Simulation summary

According to G0W0@ωB97X-D3(BJ)//ωB97X-D3(BJ), gaseous YCl2(NHtBu) (name: (tert-butylamido)dichloroyttrium) (remark: not checked against measurements) has a binding energy of occupied level 7 (counted from the highest, with levels of like energy grouped) of 12.2 eV, a binding energy of occupied level 8 (counted from the highest, with levels of like energy grouped) of 12.5 eV, a binding energy of occupied level 9 (counted from the highest, with levels of like energy grouped) of 13.5 eV, a binding energy of occupied level 10 (counted from the highest, with levels of like energy grouped) of 13.5 eV, a binding energy of occupied level 11 (counted from the highest, with levels of like energy grouped) of 14.1 eV and a binding energy of occupied level 12 (counted from the highest, with levels of like energy grouped) of 14.4 eV. At the G0W0@ωB97X-D3(BJ)//ωB97X-D3(BJ) level, gaseous HfCpF2 (name: (cyclopentadienyl)difluorohafnium) (remark: not checked against measurements) shows a binding energy of occupied level 7 (counted from the highest, with levels of like energy grouped) of 14.1 eV, a binding energy of occupied level 8 (counted from the highest, with levels of like energy grouped) of 14.3 eV, a binding energy of occupied level 9 (counted from the highest, with levels of like energy grouped) of 14.4 eV, a binding energy of occupied level 10 (counted from the highest, with levels of like energy grouped) of 14.4 eV, a binding energy of occupied level 11 (counted from the highest, with levels of like energy grouped) of 14.5 eV and a binding energy of occupied level 12 (counted from the highest, with levels of like energy grouped) of 14.9 eV. At the G0W0@ωB97X-D3(BJ)//ωB97X-D3(BJ) level, gaseous C3F3 (name: trifluoropropargyl radical) (remark: not checked against measurements) shows a binding energy of occupied level 7 (counted from the highest, with levels of like energy grouped) of 18.0 eV, a binding energy of occupied level 8 (counted from the highest, with levels of like energy grouped) of 18.5 eV, a binding energy of occupied level 9 (counted from the highest, with levels of like energy grouped) of 19.1 eV, a binding energy of occupied level 10 (counted from the highest, with levels of like energy grouped) of 20.3 eV, a binding energy of occupied level 11 (counted from the highest, with levels of like energy grouped) of 21.5 eV and a binding energy of occupied level 12 (counted from the highest, with levels of like energy grouped) of 23.6 eV. According to G0W0@ωB97X-D3(BJ)//ωB97X-D3(BJ), gaseous MnH(CO)4 (name: tetracarbonylhydridomanganese) (remark: not checked against measurements) has a binding energy of occupied level 7 (counted from the highest, with levels of like energy grouped) of 16.3 eV, a binding energy of occupied level 8 (counted from the highest, with levels of like energy grouped) of 16.9 eV, a binding energy of occupied level 9 (counted from the highest, with levels of like energy grouped) of 19.0 eV, a binding energy of occupied level 10 (counted from the highest, with levels of like energy grouped) of 19.7 eV and a binding energy of occupied level 11 (counted from the highest, with levels of like energy grouped) of 35.0 eV. According to G0W0@ωB97X-D3(BJ)//ωB97X-D3(BJ), gaseous HfCp(OH) (name: (cyclopentadienyl)(hydroxo)hafnium) (remark: not checked against measurements; spin-contaminated) has a binding energy of occupied level 7 (counted from the highest, with levels of like energy grouped) of 16.5 eV, a binding energy of occupied level 8 (counted from the highest, with levels of like energy grouped) of 17.7 eV, a binding energy of occupied level 9 (counted from the highest, with levels of like energy grouped) of 18.1 eV, a binding energy of occupied level 10 (counted from the highest, with levels of like energy grouped) of 22.7 eV, a binding energy of occupied level 11 (counted from the highest, with levels of like energy grouped) of 27.1 eV and a binding energy of occupied level 12 (counted from the highest, with levels of like energy grouped) of 29.6 eV. According to G0W0@ωB97X-D3(BJ)//ωB97X-D3(BJ), gaseous Mo(NCMe) (name: (acetonitrile)molybdenum) (remark: not checked against measurements) has a binding energy of occupied level 7 (counted from the highest, with levels of like energy grouped) of 11.4 eV, a binding energy of occupied level 8 (counted from the highest, with levels of like energy grouped) of 11.8 eV, a binding energy of occupied level 9 (counted from the highest, with levels of like energy grouped) of 12.9 eV, a binding energy of occupied level 10 (counted from the highest, with levels of like energy grouped) of 14.8 eV, a binding energy of occupied level 11 (counted from the highest, with levels of like energy grouped) of 16.2 eV and a binding energy of occupied level 12 (counted from the highest, with levels of like energy grouped) of 23.2 eV. At the G0W0@ωB97X-D3(BJ)//ωB97X-D3(BJ) level, gaseous NiF3 (name: nickel trifluoride) (remark: not checked against measurements) shows a binding energy of occupied level 7 (counted from the highest, with levels of like energy grouped) of 15.9 eV, a binding energy of occupied level 8 (counted from the highest, with levels of like energy grouped) of 16.3 eV, a binding energy of occupied level 9 (counted from the highest, with levels of like energy grouped) of 16.4 eV, a binding energy of occupied level 10 (counted from the highest, with levels of like energy grouped) of 16.6 eV, a binding energy of occupied level 11 (counted from the highest, with levels of like energy grouped) of 17.2 eV and a binding energy of occupied level 12 (counted from the highest, with levels of like energy grouped) of 18.6 eV. At the G0W0@ωB97X-D3(BJ)//ωB97X-D3(BJ) level, gaseous IrCp(CO)(OH2) (name: aqua(carbonyl)(cyclopentadienyl)iridium) (remark: not checked against measurements) shows a binding energy of occupied level 7 (counted from the highest, with levels of like energy grouped) of 13.1 eV, a binding energy of occupied level 8 (counted from the highest, with levels of like energy grouped) of 13.7 eV, a binding energy of occupied level 9 (counted from the highest, with levels of like energy grouped) of 14.0 eV, a binding energy of occupied level 10 (counted from the highest, with levels of like energy grouped) of 14.1 eV, a binding energy of occupied level 11 (counted from the highest, with levels of like energy grouped) of 14.7 eV and a binding energy of occupied level 12 (counted from the highest, with levels of like energy grouped) of 15.2 eV.